Computed values

Within HSEsol, K8Ba7SnNb8S32 (Pm) is found to have a net moment of 0.00 μB/atom.

Ca4Ag4Bi4Ge4(OH)3Se14Cl (P21/m) was studied in r²SCAN+rVV10, where its net moment equals 0.00 μB/atom.

Tm8C3S6 (P-31m, trigonal) was studied in r2SCAN (remark: 4f moments left out), where its net moment equals 0.00 μB/atom.

Lu2Se3 (R-3m, rhombohedral) was studied in r²SCAN+D4, where its net moment equals 0.00 μB/atom.

Within r²SCAN+U+rVV10, FeReO5 (C2/c, monoclinic) is found to have a net moment of 0.00 μB/atom.

Within r2SCAN, Ta2Pd2C (P-3m1, trigonal) is found to have a net moment of 0.00 μB/atom.

Within r²SCAN+rVV10, RbLi2Sc3O6 (P-3m1) is found to have a net moment of 0.00 μB/atom.

VWO4 (Pbcn, orthorhombic) was studied in r2SCAN (remark: the magnetic order is undecided), where its net moment equals 0.00 μB/atom.

Y11Ge10 (I4/mmm, tetragonal) was studied in r2SCAN, where its net moment equals 0.00 μB/atom.

Within r2SCAN, Ti6O7 (P3121, trigonal) is found to have a net moment of 0.00 μB/atom.

Within r²SCANh, KCuU2V2O12 (P21/c, monoclinic) is found to have a net moment of 0.00 μB/atom.

Within HSE06, Rb3BiO3 (P213) is found to have a net moment of 0.00 μB/atom.

BiSbO4 (Pnna, orthorhombic) was studied in r2SCAN, where its net moment equals 0.00 μB/atom.

Nb15VMn15Si (R3m, rhombohedral) was studied in r2SCAN, where its net moment equals 0.00 μB/atom.

Within r²SCAN+rVV10, B2TeF6 (P41, tetragonal) is found to have a net moment of 0.00 μB/atom.

BaAg16In16Se16S15 (P2, monoclinic) was studied in HSEsol, where its net moment equals 0.00 μB/atom.

HoBeSi (P-6m2, hexagonal) was studied in r2SCAN (remark: 4f moments left out), where its net moment equals 0.00 μB/atom.

Within r2SCAN, BaLa5Hf12N18 (C2/m, monoclinic) is found to have a net moment of 0.00 μB/atom.

Zn30SiTe29 (P1) was studied in r2SCAN (remark: the magnetic order is undecided), where its net moment equals 0.02 μB/atom.

NaMoAs (R-3) was studied in r²SCAN+rVV10, where its net moment equals 0.00 μB/atom.

Within r2SCAN, K2Sc6Se6S3 (P2/m, monoclinic) is found to have a net moment of 0.00 μB/atom.

Ag2Nb3Se6 (Pbcn, orthorhombic) was studied in r2SCAN, where its net moment equals 0.00 μB/atom.

Within r2SCAN, K2Mg5B4N8 (C2/c, monoclinic) is found to have a net moment of 0.00 μB/atom.

Li5TaO5 (C2/m) was studied in r2SCAN, where its net moment equals 0.00 μB/atom.